Calculated properties

RPBE-D3(0) on r²SCAN+rVV10 geometries gives one H atom on a suspended h-BN monolayer with an SW defect (the relaxed defect's two sides differ, and one is called the upper) (remark: r2SCAN+rVV10 missed the one such barrier measured; the atom heals the defect; the atom probably desorbs more easily than it passes; partly strain, at r2SCAN+rVV10's lattice constant) a barrier for passage through the layer for an atom arriving from above, measured from where it lands of 1.39 eV and a penetration barrier from the landing site, approaching from below of 1.66 eV.

ωB97M-V//r²SCAN+rVV10 predicts that the reaction Ga(CH3)3(g) → Ga(CH3)2* + CH3* (dissociative adsorption; Ga(CH3)2 goes to the As atom and CH3 to the Ga atom) at two bonded surface atoms (bare Ga and bare As) on bare GaAs (110) slab subjected to +1.5% in-plane strain (1.39 nm² cell) (remark: not checked against measurements) has an adsorption energy before reaction (negative if bound) of -0.96 eV and a reaction energy relative to the separated reactants of -1.51 eV.

harmonic transition-state theory on optB88-vdW//rev-vdW-DF2 gives the surface reaction SiH2Cl2* → SiH2Cl* + Cl* over NiSi(111) (Ni/Si termination) at an iPr-amd coverage of 1.3 per nm² (1.54 nm² cell, iPr-amd: N,N'-diisopropylacetamidinate) (remark: the same calculation in rev-vdW-DF2 missed its lab check on clean surfaces' barriers) a log10 of the forward rate constant in s⁻¹ at 200 °C of 5.7, a log10 of the forward rate constant in s⁻¹ at 300 °C of 6.7, a log10 of the forward rate constant in s⁻¹ at 400 °C of 7.5, a log₁₀(k_−1/s⁻¹), reverse step, per site with θ = 1 for each reacting adsorbate, T = 300 °C of -2.5 and a log10(s_r) at 300 °C, with s_r the reactive sticking coefficient without blocking by the layer of -3.5.

ωB97M-V//ωB97X-D3(BJ) gives the gas-phase dissociative ionization e⁻ + NbCl4(SMe) → NbCl4 + SMe⁺ (rearranged) + 2 e⁻ (remark: not checked against measurements) a thermodynamic threshold energy at 0 K of 9.74 eV.

r²SCAN+rVV10 predicts that Ti(OiPr)4 adsorbed on chlorinated monoclinic HfO2(-111), with 2.3 terminal Cl and 6.9 bridging Cl per nm² (coverage 0.57 per nm², intact) has an adsorbate charge state from Bader charge analysis (net charge, electron gain negative) of 0.01 e and a shift in the local vacuum level above the surface upon adsorption of -0.46 eV.

HSE06 ΔSCF on r²SCAN geometries predicts that Ga on Hf's site next to N on O's site in HfZrO4 (Pc) (polar orthorhombic phase, Hf and Zr in alternate (001) planes, charge +2, on the O site with 2 Hf at 2.12 to 2.24 Å and 2 Zr at 2.15 to 2.26 Å, atom: Ga with 4 O at 1.85 to 2.02 Å and 1 N at 1.96 Å, part of the defect) (remark: such values missed their lab check, which had only other elements) has a Ga 2p XPS chemical shift vs. Ga on the Hf site (q = -1) of 0.27 eV.

r²SCAN+rVV10 predicts that monolayer 1T-ZrSe2 (free-standing) containing CH_Se (remark: a shallow level, mostly set by the cell's size; depends on the cell's size; one charge is never the lowest in HSE06 (negative U); such values missed their lab check) has a (0/−1) charge transition level above the VBM of 0.15 eV, a (0/−1) charge transition level below the CBM of 0.69 eV and a (0/-1) charge transition level relative to the vacuum level of -5.84 eV.

LAK on r²SCAN+rVV10 geometries gives 2H-WSe2:Cl (P63/mmc, [Cl] = 3.2×10²⁰ cm⁻³, 1% of Se sites) (bulk layered crystal, periodic array of neutral dopants, at the undoped r2SCAN+rVV10 lattice, no spin-orbit coupling) (remark: the same calculation in HSE06 missed its lab check) a c-axis optical effective mass of the undoped host at the same electron density in the rigid-band approximation of 0.508 m_0 and an optical mass tensor component normal to c for undoped host bands rigidly filled to the same electron density of 0.561 m_0.